Computed values

formula & symmetry & functional & result \\
\hline
W2Ru6AlGa3 & I4mm & DFT (PBEsol) & atomic volume 13.7 A^3/atom \\
LaAg$_3$Al$_2$ & P6/mmm & WC & density of states within about 0.4 eV of the Fermi energy 0.576 states/eV per atom \\